| compound | space group | case | experiment | theory | remark | result |
|---|---|---|---|---|---|---|
| Ta6C5 | C2/m | - | - | N12 | - | formation energy -0.74 eV/atom |
| Au3Cu5 | Cmmm | +2.4% biaxial strain in the (001) plane | - | HSE | - | density of states within about 0.2 eV of the Fermi energy 0.194 states/eV per atom; strain energy 5.124 meV per atom; mean biaxial stress (tension positive) 2.607 GPa |
| caesium peroxide (CsO) | Cmce, no. 64 | +2.25% [010] uniaxial strain, lateral dimensions fixed | - | HSE | - | theoretical band-gap energy 3.20 eV |
| Ru4RhAl5 | P4/mmm, no. 123 | - | - | optB88-vdW | - | formation energy -0.75 eV/atom |
| Cs2RbI3 | P-3m1, no. 164 | - | - | LDA | - | CBM effective mass 0.29 m0 |
| CaYC4 | Cmmm, no. 65 | - | - | GGA-PBEsol | - | lowest optical-branch frequency at the BZ center (negative for an imaginary mode) 95.27 cm⁻¹ |
| BaSrRh2Co2As4 | C222, no. 21 | - | - | HSE | - | density of states within about 0.4 eV of the Fermi energy 0.363 states/eV per atom; highest Γ-point phonon frequency of the simulation cell 282.9 cm⁻¹ |
| CrIr3 | Pm-3m, no. 221 | - | - | v2-sregTM | - | magnetization M 0.33 μB per atom |
| half-Heusler YPdSb | F-43m, no. 216 | - | - | PET-OMAD-S+D3(BJ) (machine-learned potential) | - | formation energy -1.17 eV/atom |
| Ga2Al3P4As | Imm2, no. 44 | biaxially strained by +1.2% in the (010) plane | - | GGA-PBEsol | without LO-TO splitting | ω_max(Γ) 451 cm⁻¹ |
| ScSb2 | I4/mcm | - | - | r²SCAN | - | lowest optical-branch frequency at the BZ center (negative for an imaginary mode) 36.59 cm⁻¹ |
| silver bismuthate (AgBiO3) | C2/m, no. 12 | - | AgBiO3 (R-3): optical gap = 0.87 eV (diffuse reflectance) | LDA | - | theoretical band-gap energy 0.00 eV |
| MgHf2C | P63/mmc | - | - | MACE-MPA-0 (machine-learned potential) | - | bulk modulus B0 83 GPa |
| TiV2C2N | C2, no. 5 | - | - | HSE | - | theoretical band-gap energy 0.00 eV |
| ScZrIr2 | P4/mmm, no. 123 | - | - | OFR2 | - | density of states within about 0.2 eV of the Fermi energy 0.536 states/eV per atom; average Fermi velocity 4.562 10⁵ m/s |
| ordered Ba0.5Sr0.5Zn2 | Immm, no. 71 | - | - | HISS | - | theoretical band-gap energy 0.00 eV |
| ordered Mo0.625W0.375 | Cmmm, no. 65 | - | - | r²SCAN | - | volume per atom 15.7 Å3/atom |
| Ba3SrMg2As4 | Cm, no. 8 | - | - | r²SCAN | - | mean clamped-ion dielectric constant 7.848; zero-frequency electronic refractive index (directional average) 2.801 |
| Nb9Fe2Ru | C2/m, no. 12 | biaxially strained by +1% in the (001) plane | - | optB88-vdW | - | density of states within about 0.4 eV of the Fermi energy 0.848 states/eV per atom |
| Hg2SSe | P-4m2 | - | - | LDA | without LO-TO splitting | ω_max(Γ) 263 cm⁻¹ |
| In6Sb3Te2Se | C2/m | - | - | MACE-MPA-0 (machine-learned potential) | - | formation energy -0.21 eV/atom |
| Ra4SbP3H4 | R3m | - | - | HSE | - | CBM effective mass 0.50 m0 |
| RhInBr6 | C2, no. 5 | - | - | LDA | without LO-TO splitting | ω_max(Γ) 272 cm⁻¹ |
| CsBe4P3 | P4/mmm, no. 123 | -1% strain applied along the [100] axis | - | GGA-PBEsol | - | volume per atom 16.4 Å3/atom |